Compound & Theory & Calculated E$_g$ (direct) [eV] \\
\hline
normal spinel Ga$_2$MgO$_4$ & GGA-PBE & 3.381 \\